formula; space group; case; functional; remark; result
monoclinic HfO2; P21/c; Sn on Hf's site next to interstitial O, charge 0, on the O site with 3 Hf at 2.04 to 2.14 Å, atom: O with 1 O at 1.49 Å and 3 Hf at 2.17 to 2.88 Å, part of the defect; r²SCAN; -; net Bader charge on O in the ground state -0.71 e
Cu; Fm-3m; S atom adsorption on the (111) surface, (332) vicinal, no reconstruction, step B (close-packed, triangular microfacet), 11.7 Å terraces, 1 S/7.6 Å of step; RPBE on rescaled PBEsol geometries; not checked against measurements; "E_terrace − E_step (total energies at the most stable site of each kind, positive if the step is preferred) 0.14 eV; change in step energy per unit length on moving S from the terrace to the step -17 meV/Å; log₁₀ of the step/terrace Boltzmann population ratio per site at 25 °C (lowest-energy site of each, dilute limit) 2.3; log₁₀ of the step/terrace Boltzmann population ratio per site at 200 °C (lowest-energy site of each, dilute limit) 1.5; log₁₀ of the step/terrace Boltzmann population ratio per site at 400 °C (lowest-energy site of each, dilute limit) 1.0"
densified non-crystalline SiO₂; -; one CO2 molecule, single-cell bottleneck, ring: 9 Si + 9 O, centre to nearest atom of unperturbed glass: 1.87 Å, shortest contact: O–O 2.25 Å; r²SCAN+rVV10; "not checked against measurements; the glass is a bond-switching model"; "E_a for permeation (highest transition state on the easiest route through the glass vs. the free gas) 2.47 eV; E_TS − E_min for diffusion (TS: highest point of the easiest path through the glass, min: lowest-energy site) 2.27 eV; zero-point vibrational energy correction to the permeation barrier height 0.06 eV"
amorphous In-Ga-Zn oxide (In:Ga:Zn = 2:1:3); -; "Zn atom (neighbours O at 1.93, 1.94, 2.11 and 2.17 Å; H at 2.05 Å; nearest metal Zn at 2.87 Å; 2.05 Å from the defect) at interstitial H (charge 0; as H on metal; nearest metals Zn at 1.7 Å, Zn at 1.8 Å, Zn at 2.1 Å, Zn at 3.5 Å and Ga at 3.5 Å)"; HSE06 on r²SCAN geometries; "a learned potential made the glass; the structure isn't a minimum in HSE06; this form is never the stable one in HSE06"; "s-channel spin population in the atom's projector augmented-wave sphere -0.004 electrons; p contribution to the atom's net spin in its projector augmented-wave (PAW) sphere 0.001 electrons; d-orbital spin population in the atom's PAW sphere 0.018 electrons"
phosphorus–rubidium neutral-atom pair in isolation; -; P → Rb (at rest), vs. E_lab, classical scattering on the repulsive part of V(r), lowest state found; scalar-relativistic r²SCAN; not checked against measurements; "nuclear stopping cross section per target atom at a projectile energy of 136 eV 213 eV Å²; nuclear stopping cross section per target atom at a projectile energy of 409 eV 368 eV Å²; nuclear stopping cross section per target atom at a projectile energy of 1362 eV 581 eV Å²; nuclear stopping cross section per target atom at a projectile energy of 4087 eV 818 eV Å²"
Si(100) 2×1 with both atoms of every dimer bearing one H; -; etch step (*Si)2(*SiH)SiF + H2O2(g) → (*Si)2SiF(OH) + *SiH(OH) (H2O2 breaking the Si-Si dimer bond), 1.18 nm² supercell; RPBE//r²SCAN+rVV10; not checked against measurements; "adsorption energy E_ads prior to reaction, with negative values for exothermic adsorption 0.03 eV; E_rxn at the lowest-energy site found, separated reactants → product -4.50 eV"
reaction SrH(g) → Sr(g) + H(g); -; -; ωB97M-V//ωB97X-D3(BJ); not checked against measurements; bond strength (BDE, 0 K) 1.64 eV
gas-phase ion-pair dissociation e⁻ + NiCl(OH) → Ni(OH)⁺ + Cl⁻ + e⁻; -; -; CCSD(T)//ωB97X-D3(BJ); not checked against measurements; minimum energy thermochemically required for the reaction at 0 K 9.11 eV
few-layer MoS₂ with 4 layers stacked as AbA–CaC–AbA–BcB; -; stacking written from the bottom layer up, anion sites capitalized; HSE06-D3(BJ) on r²SCAN+rVV10 geometries; not checked against measurements; "Δφ (electrostatic potential in vacuum, above minus below) -51.2 mV; P_2D (out of plane, positive upward) -0.453 pC/m"
amorphous 1:1:2 indium-gallium-zinc oxide; -; "Zn atom (bonded to 4 O; to 5 O without the defect; 2.37 Å from the defect) at an O vacancy (charge 0; the missing O was bonded to 1 In, 1 Ga and 1 Zn; nearest metals Ga at 1.4 Å, In at 1.8 Å, Zn at 2.4 Å, Zn at 3.2 Å and Zn at 3.3 Å)"; r²SCAN; "such values missed their lab check; a learned potential made the glass"; "⁶⁷Zn quadrupole coupling C_Q (eQV_zz/h) 30.7 MHz; EFG asymmetry parameter η 0.50"
the aqueous cleavage of the Si-C bond of Si(CH3)2(OH)-CH3 (a cluster model of a low-k organosilicate) by acid hydrolysis with H3O⁺; -; 3 further explicit waters, etchant at 1 mol/L, dissociative path; ωB97M-V/C-PCM//B3LYP-D4; "this method missed its lab check; probably too high, as the hydronium must stay beside the bond"; "Gibbs free energy barrier at 25 °C (largest rise from the reactants or any preceding minimum) 159.0 kJ/mol; log₁₀(k_TST/s⁻¹) per bond (25 °C, [etchant] = 1 M) -15.1"
interstitial O in amorphous InGaZnO4; -; at a site where it rests at charge 0 as a peroxide ion, with O bonded to Ga at 1.99 Å, Zn at 2.06 Å, In at 2.30 Å, and O bonded to Zn at 1.99 Å, Zn at 2.20 Å; HSE; "a learned potential made the glass; not checked against measurements, and a related check on crystals missed; the RPA puts such levels lower in energy; one site in one model"; (0/−2) level's depth below the conduction band minimum 1.31 eV